the insertion reaction WOF4 + SiH2 → WO(SiH2F)F3 in the gas phase was studied in ωB97X-D3(BJ), where its r_W–F (broken bond, product geometry) equals 3.49 Å, its W–F Mayer bond order in the product (broken bond) equals 0.02, its r(W–Si) for the bond formed in the product equals 2.57 Å, its Mayer bond order of the new W-Si bond in the product equals 0.91, its r(Si–F) for the bond formed in the product equals 1.60 Å and its Mayer bond order of the new Si-F bond in the product equals 1.09.